DFT results

We ran r2SCAN on Ba3CdIn2 (P-3m1) and found that its flat-surface solar absorptance is 37 %, its plasmonic quality factor −ε1/ε2 at 633 nm is 0.59, its reflectivity R(λ = 633 nm) is 64 %, its luminous transmittance in daylight (10 nm film) is 35 % and its polarised reflectance contrast ΔR at 633 nm is 1 points. We ran r2SCAN on KGaSbH (P3m1) and found that its electronic part of the relative permittivity at the r²SCAN level is 8.02. When KIr2B2 (I4/mmm) is calculated with r2SCAN, the ρ_calc is 8.12 g cm⁻³, the formation energy with respect to competing phases is -64 meV atom⁻¹, the cohesive energy is 5.83 eV per atom and the DOS at the Fermi level is 0.24 per eV per atom. We ran r2SCAN on Li2SiN2 (Ibam) and found that its average volume per atom is 10 Å³ per atom. We ran r²SCAN+rVV10 on Ba3AgO4F (C2/m) and found that its ρ_calc is 5.92 g cm⁻³, its formation energy with respect to competing phases is 217 meV atom⁻¹ and its cohesive energy is 4.71 eV per atom. When BaRhSn2Sb (I4mm) (wavelength: 633, thickness: 10) is calculated with PBEsol, the CIELAB chroma is 5, the flat-surface solar absorptance is 44 %, the luminous transmittance in daylight (10 nm film) is 21 %, the photon-energy span of the hyperbolic band is 0.00 eV, the polarised reflectance contrast ΔR at 633 nm is 10 points and the volume-normalized absorption cross-section of a small spherical particle in water, averaged over λ = 400–700 nm is 15.8 μm² per μm³. When PbYO2Cl (I4mm) is calculated with r2SCAN, the formation enthalpy is -2.5 eV per atom. We ran PBEsol, quasi-harmonic to first order on Pr2BiN (P4/nmm) and found that its mean linear CTE (300–1000 K, PBEsol) is 9.8 ×10⁻⁶ K⁻¹, its PBEsol coefficient of linear thermal expansion (CLTE) at room temperature, averaged over the three axes is 9.4 ×10⁻⁶ K⁻¹ and its average Grüneisen parameter at room temperature (PBEsol) is 1.22. We ran r²SCAN+rVV10, for the best-conducting or the mean polarisation on LaCuSb2 (P4/nmm) (wavelength: 633, thickness: 10) and found that its ħω_p of the lowest plasmon (most conductive polarisation or polarisation average) is 14.49 eV. We ran r2SCAN on Ni3HgInS2 (R-3m) and found that its formation enthalpy is -0.4 eV per atom. When RhSn (P2_1/c) is calculated with r2SCAN, the total magnetic moment per atom is 0.0 μB per atom. We ran r2SCAN on TiVRu2 (Fm-3m) and found that its total magnetic moment per atom is 0.0 μB per atom.